Computed values

monoclinic diarsenic triselenide, Br incorporated on the Se sublattice, 4e Wyckoff site, 2 As neighbours, mean distance 2.43 Å / DD-RSH-CAM / distance from the Br atom to its nearest neighbour, As (charge +1) 2.40 Å / displacement of the Br atom from the lattice site (charge +1) 0.13 Å / distance from the Br atom to its nearest neighbour, As (charge 0) 2.43 Å / displacement of the Br atom from the lattice site (charge 0) 0.45 Å / distance from the Br atom to its nearest neighbour, As (charge -1) 2.87 Å / displacement of the Br atom from the lattice site (charge -1) 1.07 Å